r2SCAN predicts that B5 C2 N3 Na2 (C222_1) has a net magnetic moment of 0.0 μB/atom.
r2SCAN+D4 gives uranyl selenate (P-1) a net magnetic moment of 0.0 μB/atom.
rev-vdW-DF2 predicts that As2 Ge3 Te6 (R-3m) has a net magnetic moment of 0.0 μB/atom.
r2SCAN+rVV10 gives Co1 Er2 I2 Sb1 (P3m1) (remark: 4f moments left out) a net magnetic moment of 0.0 μB/atom.
r2SCAN+rVV10 predicts that Sc7In3S12 (C2/m) has a net magnetic moment of 0.0 μB/atom.
r2SCAN+rVV10 predicts that thallium thorium telluride (Tl2ThTe3) (P6_3/mcm) has a net magnetic moment of 0.0 μB/atom.
r2SCAN gives rubidium yttrium titanium oxide (Rb2Y2Ti3O10) (P2_1/c) a net magnetic moment of 0.0 μB/atom.
r2SCAN gives titanium oxide (Ti7O13) (C2/m) (remark: the magnetic order is undecided) a net magnetic moment of 0.0 μB/atom.
r2SCAN gives the Ti-Ta-W-Hg compound TiTa2W5Hg (Cmcm) a net magnetic moment of 0.0 μB/atom.
r2SCAN predicts that O28 Ru8 Sr5 (P-1) has a net magnetic moment of 0.0 μB/atom.
r2SCAN+rVV10 gives Na1 Rh1 S1 Se1 (R3m) a net magnetic moment of 0.0 μB/atom.
r2SCAN gives potassium gallium tungsten telluride (KGaW6Te6) (P-6) a net magnetic moment of 0.0 μB/atom.
r2SCAN gives Sr2PbHfSi2O10 (P-1) a net magnetic moment of 0.0 μB/atom.
r2SCAN+rVV10 gives lead beryllium sulfide (Pb26BeS27) (I4/mmm) a net magnetic moment of 0.0 μB/atom.
r2SCAN+rVV10 predicts that KTlTe2 (I4/mcm) has a net magnetic moment of 0.0 μB/atom.
r2SCAN gives Ni6GaSi (P4/mmm) a net magnetic moment of 0.2 μB/atom.
r2SCAN+rVV10 gives Mg3C4H4Cl6 (P-1) a net magnetic moment of 0.0 μB/atom.
r2SCANh predicts that calcium palladium oxide (Ca5Pd7O12) (Pmma) has a net magnetic moment of 0.0 μB/atom.
r2SCAN+rVV10 gives iridium niobium molybdenum oxide (IrNbMoO6) (P4_2nm) a net magnetic moment of 0.0 μB/atom.
r2SCAN gives Ba2 Bi4 C6 Zr9 (R-3) (remark: the magnetic order is undecided) a net magnetic moment of 0.1 μB/atom.
r2SCAN predicts that AlMo4N6 (P-31m) has a net magnetic moment of 0.0 μB/atom.
r2SCAN gives Al17 C18 Re1 Ta1 Zr35 (P3m1) (remark: the magnetic order is undecided) a net magnetic moment of 0.0 μB/atom.
r2SCAN+rVV10 predicts that tungsten fluoride (W3F16) (P-1) has a net magnetic moment of 0.0 μB/atom.
r2SCAN+rVV10 predicts that monoclinic Cu2GeS3 (Cc) has a net magnetic moment of 0.0 μB/atom.
r2SCAN gives magnesium cadmium zinc selenide (MgCdZn2Se4) (I-4) a net magnetic moment of 0.0 μB/atom.
r2SCAN+rVV10 predicts that KMo3Si6N12 (P-62m) has a net magnetic moment of 0.0 μB/atom.
r2SCAN predicts that calcium palladium carbide (Ca2PdC6) (P-6m2) has a net magnetic moment of 0.0 μB/atom.
r2SCAN+rVV10 gives ordered Sn0.5Ge0.5F3 (P1) a net magnetic moment of 0.0 μB/atom.
r2SCAN predicts that Al3 Ga5 O14 Si1 (R3) has a net magnetic moment of 0.0 μB/atom.
r2SCAN predicts that Gd1 S3 Si1 (R-3) (remark: the magnetic order is undecided) has a net magnetic moment of 1.4 μB/atom.
r2SCAN gives lead mercury sulfide (PbHg3S4) (I-42m) a net magnetic moment of 0.0 μB/atom.
r2SCAN predicts that Mn6Ga2Al5Sn (P4/nmm) has a net magnetic moment of 0.0 μB/atom.